Q: What does r2SCAN meta-GGA give for BaHo2O4 (Pnma)?
A: The strongest infrared line is 251 cm-1, the strongest infrared line's intensity is 1931 km/mol, the total infrared intensity is 5558 km/mol and the highest polar longitudinal frequency is 582 cm-1.

Q: What does r²SCAN+U give for Co2Pt2O7 (Fd-3m) (at 300 K)?
A: The frequency below which heat is carried in 100 nm grains (50%) is 88 cm-1 and the frequency below which heat is carried in 100 nm grains (90%) is 271 cm-1.

Task: estimate the r²SCAN+U result for rhombohedral BaMn(SeO4)2 (R-3) (at 300 kelvin).
Answer: frequency below which heat is carried (50%) 51 cm-1 and frequency below which heat is carried (90%) 154 cm-1

Task: estimate the r2SCAN meta-GGA result for monoclinic IrSiTe (P21/c) (at 600 kelvin).
Answer: frequency below which heat is carried (50%) 69 cm-1 and frequency below which heat is carried (90%) 115 cm-1